Simulation summary

Within r²SCAN, tetragonal Zn5Au4Pd (P4/mmm, No. 123) is found to have a 11 component of the elastic stiffness tensor in Voigt notation of 145 GPa, a 12 component of the elastic stiffness tensor in Voigt notation of 137 GPa, a 13 component of the elastic stiffness tensor in Voigt notation of 138 GPa, a 33 component of the elastic stiffness tensor in Voigt notation of 144 GPa, a 44 component of the elastic stiffness tensor in Voigt notation of 54.8 GPa and a 66 component of the elastic stiffness tensor in Voigt notation of 59.8 GPa.
Within r²SCAN, orthorhombic Zn8Mg3Ba3 (Immm, No. 71) is found to have a density of states at the Fermi energy of 0.47 per eV per atom.